Computed values

HISS predicts that an O-vacancy defect near the HfO2(100) (orthorhombic)/SiO2 (amorphous) interface (a-SiO2 side, 4.6 Å from interface 2, site with 2 Si nearest neighbors) (remark: one site in one model; not converged with the cell's size; the same calculation in HSE06 missed its lab check) has an effective correlation energy U for defect charge q = +1 of -2.75 eV.
DFT-HSE06 predicts that a Si vacancy near the interface of HfSiO4 on Si(001) (0.4 Å into the Si from interface 1, the upper (001) face of Si against HfSiO4, at a site bonded to 2 O + 2 Si) (remark: one site in one model; includes a wider rearrangement of the stack; not converged with the cell's size; this method missed its lab check) has an effective correlation energy U for defect charge q = -1 of -0.69 eV.
HISS gives near-interface N_O in an a-HfO2/a-InGaZn4O7 stack (site with 2 Hf and 1 Zn neighbors in amorphous InGaZn4O7, 0.2 Å away from interface 2) (remark: one site in one model; includes a wider rearrangement of the stack; not converged with the cell's size; the same calculation in HSE06 missed its lab check) an effective correlation energy U for defect charge q = +4 of 1.35 eV, an effective correlation energy U for defect charge q = +3 of 0.78 eV and an effective correlation energy U for defect charge q = +2 of -0.74 eV.
TASK gives near-interface N_O in an a-SiO2/a-InGaZnO4 stack (site with 2 Si and 1 Zn neighbors in amorphous SiO2, 1.3 Å away from interface 1) (remark: one site in one model; the same calculation in HSE06 missed its lab check) an effective correlation energy U for defect charge q = 0 of 1.31 eV.
TASK predicts that S_O near the interface of monolayer MoS2 capped with amorphous HfO2 (a-HfO2 side, 1.4 Å from interface 2, site with 4 Hf nearest neighbors) (remark: one site in one model; includes a wider rearrangement of the stack; not converged with the cell's size; the same calculation in HSE06 missed its lab check) has an effective correlation energy U for defect charge q = +1 of -1.22 eV.
HISS gives an O-vacancy defect close to the Al2O3 (amorphous)/ZnO(11-20) heterointerface (a-Al2O3 side, 2.1 Å from interface 1, site with 3 Al nearest neighbors) (remark: one site in one model; not converged with the cell's size; a charge may be bound only by the small cell; a lower structure may be missing; the same calculation in HSE06 missed its lab check) an effective correlation energy U for defect charge q = +1 of -1.12 eV.
TASK predicts that Si-on-Hf substitution near the interface between an orthorhombic Hf0.5Zr0.5O2(100) overlayer and amorphous SiO2 (6.3 Å from interface 1 on the orthorhombic Hf0.5Zr0.5O2 side, site coordinated by 7 O) (remark: one site in one model; involves a charge at which the stack's own anions bond to each other; the same calculation in HSE06 missed its lab check) has an effective correlation energy U for defect charge q = +1 of 0.07 eV.
HISS predicts that O_i point defect near the interface of a-HfO2 on a-Al2O3 (4.9 Å from interface 1 in a-Al2O3, coordinated by 2 Al and 1 O in the 0 charge state and by 3 Al in the -2 charge state) (remark: one site in one model; the defect moves or rebonds away from this site; not converged with the cell's size; its depth differs with its charge; the same calculation in HSE06 missed its lab check) has an effective correlation energy U for defect charge q = -1 of -0.57 eV.
DFT-r2SCAN gives interstitial O in amorphous InGaZnO4 of low density (5.24 g/cm³) (at a site where it rests at charge 0 as a peroxide ion, with O bonded to Ga at 1.93 Å, Zn at 2.25 Å, In at 2.48 Å, and O bonded to Zn at 2.11 Å, In at 2.15 Å, Zn at 2.38 Å) (remark: a learned potential made the glass; not checked against measurements, and a related check on crystals missed; a single hole may be bound too weakly; one site in one model; includes a lasting rearrangement of the glass; a lower form of another sort isn't counted) an effective correlation energy U of -0.35 eV.
DFT-HSE06 gives interstitial O in amorphous In-Ga-Zn oxide (In:Ga:Zn = 3:2:1) (at a site where it rests at charge 0 as a peroxide ion, with O bonded to In at 2.28 Å, In at 2.43 Å, In at 2.49 Å, and O bonded to In at 2.14 Å, In at 2.20 Å, In at 2.43 Å) (remark: a learned potential made the glass; not checked against measurements, and a related check on crystals missed; a single hole may be bound too weakly; one site in one model; a lower form of another sort isn't counted) an effective correlation energy U of -0.62 eV.
HISS predicts that the N_O substitutional defect near the Al2O3/GaN(0001) interface (1.1 Å deep in a-Al2O3 on N-face GaN (000-1), interface 2, 3 Al neighbours) (remark: one site in one model; the same calculation in HSE06 missed its lab check) has an effective correlation energy U for defect charge q = 0 of 1.49 eV.
DFT-r2SCAN gives a Si vacancy near the SiO2/4H-SiC(11-20) interface (in 4H-SiC, 6.8 Å from interface 1, site coordinated by 4 C) (remark: one site in one model; the same calculation in HSE06 missed its lab check) an effective correlation energy U for defect charge q = -2 of 0.39 eV and an effective correlation energy U for defect charge q = -3 of 0.44 eV.
HISS gives O_i point defect near the interface of a-HfO2 on a-InGaZnO4 (d = 4.5 Å from interface 2 into a-InGaZnO4, bonding: 2 O (q = +2), 1 In + 2 Zn (q = -2)) (remark: one site in one model; not converged with the cell's size; its depth differs with its charge; the same calculation in HSE06 missed its lab check) an effective correlation energy U for defect charge q = 0 of 0.54 eV.
DFT-HSE06 gives Ga_i point defect near the interface of a-Al2O3 on a-InGaZn4O7 (4.7 Å into the amorphous Al2O3 from interface 1, bonded to 5 O at charge +3, bonded to 1 Al + 2 O at charge +1) (remark: one site in one model; not converged with the cell's size; this method missed its lab check) an effective correlation energy U for defect charge q = +2 of -1.43 eV.
DFT-HSE06 gives near-interface Al_In in an a-Al2O3/a-In3GaZn2O8 stack (a-Al2O3 side, 0.1 Å from interface 1, site with 5 O nearest neighbors) (remark: one site in one model; involves a charge at which the stack's own anions bond to each other; this method missed its lab check) an effective correlation energy U for defect charge q = +1 of -0.48 eV.
DFT-r2SCAN gives interstitial H near the interface of HfO2 on GaAs(110) (1.9 Å into the GaAs from interface 2, the lower (110) face of GaAs against HfO2, bonded to 1 As + 1 Ga at charge +1, bonded to 1 Ga at charge -1) (remark: one site in one model; includes a wider rearrangement of the stack; not converged with the cell's size; its depth differs with its charge; the same calculation in HSE06 missed its lab check) an effective correlation energy U for defect charge q = 0 of -0.97 eV.
DD-PBE0 predicts that an interstitially incorporated O2 molecule in amorphous gallium-zinc oxide (Ga:Zn molar ratio of 5:1) (adjacent to a void, where the charge 0 state is a triplet O2 molecule with no metal bound to either O) (remark: a learned potential made the glass; not checked against measurements, and a related check on crystals missed; one site in one model) has an effective correlation energy U of -0.17 eV.
DFT-HSE06 gives a silicon vacancy (V_Si) in the vicinity of the Si(111)-SiO2 interface (1.5 Å into the Si from interface 2, at a site bonded to 4 Si) (remark: one site in one model; the defect moves or rebonds away from this site; includes a wider rearrangement of the stack; the carrier is trapped on other atoms nearby; this method missed its lab check) an effective correlation energy U for defect charge q = 0 of 1.14 eV.
DFT-r2SCAN predicts that a silicon vacancy (V_Si) in the vicinity of the Si(001)-Si2N2O interface (0.9 Å into the Si from interface 2, at a site bonded to 1 N + 1 O + 2 Si) (remark: one site in one model; includes a wider rearrangement of the stack; the carrier is trapped on other atoms nearby; a broken-symmetry spin state; the same calculation in HSE06 missed its lab check) has an effective correlation energy U for defect charge q = -1 of 0.53 eV.
DFT-HSE06 gives a germanium vacancy (V_Ge) in the vicinity of the Ge(001)-Al2O3 interface (interface 1: upper (001) face of Ge next to Al2O3, distance into Ge: 3.3 Å, site coordination: 4 Ge) (remark: one site in one model; not converged with the cell's size; this method missed its lab check) an effective correlation energy U for defect charge q = -3 of 0.27 eV.
TASK gives interstitial O near the interface of amorphous ZrO2 on amorphous Al2O3 (2.7 Å into the amorphous Al2O3 from interface 1, bonded to 1 Al + 1 O at charge +2, bonded to 2 Al + 1 Zr at charge -2) (remark: one site in one model; the same calculation in HSE06 missed its lab check) an effective correlation energy U for defect charge q = +1 of -0.18 eV.